* β-KBiS2(10-14) deposited on cubic Si(100): r²SCAN+rVV10 shortest distance across 2.13 Å, interface dipole -0.971 eV